HfNi2Te3 (space group C2/m, monoclinic)
functional: PET-OMat-S (machine-learned potential)
lowest q = 0 optical phonon frequency ν_opt (minus sign if imaginary): 45.02 cm-1

ZrRuIrAl (space group F-43m, cubic)
functional: PBEsol
lowest q = 0 optical phonon frequency ν_opt (minus sign if imaginary): 189.2 cm-1

Cs2LiIrBr6 (space group P-3m1, trigonal)
functional: PBEsol
lowest q = 0 optical phonon frequency ν_opt (minus sign if imaginary): 39.14 cm-1
average electronic part of the relative permittivity: 3.710
static refractive index n(0) averaged over directions: 1.926

CaMgCu (space group Pbcm)
functional: MACE-MPA-0 (machine-learned potential)
lowest q = 0 optical phonon frequency ν_opt (minus sign if imaginary): 38.13 cm-1

SrCaZn2Sn2 (space group P3m1)
functional: PBEsol
lowest q = 0 optical phonon frequency ν_opt (minus sign if imaginary): 68.65 cm-1

CoNi3 (space group P4/mmm, tetragonal)
functional: PET-OMat-S (machine-learned potential)
lowest q = 0 optical phonon frequency ν_opt (minus sign if imaginary): 152.5 cm-1

RbNa4I5 (space group C2/m, monoclinic)
functional: PET-OMAD-S (machine-learned potential)
lowest q = 0 optical phonon frequency ν_opt (minus sign if imaginary): 32.30 cm-1

Sr2Pt4Si3 (space group I-4m2, tetragonal)
functional: PET-OMAD-S (machine-learned potential)
lowest q = 0 optical phonon frequency ν_opt (minus sign if imaginary): 58.16 cm-1

Ca2YAu2AgIn3 (space group Amm2)
functional: PBEsol
lowest q = 0 optical phonon frequency ν_opt (minus sign if imaginary): 68.43 cm-1

SrLaPt2As2 (space group P-3m1, trigonal)
functional: PET-OMat-S (machine-learned potential)
lowest q = 0 optical phonon frequency ν_opt (minus sign if imaginary): 52.60 cm-1

Sn2Se3 (tin sesquiselenide) (space group P-3m1, trigonal)
functional: rVV10
lowest q = 0 optical phonon frequency ν_opt (minus sign if imaginary): 37.48 cm-1

Zr2Sn3S7Se3 (space group Cm)
functional: MACE-MPA-0+D3(BJ) (machine-learned potential)
lowest q = 0 optical phonon frequency ν_opt (minus sign if imaginary): 37.99 cm-1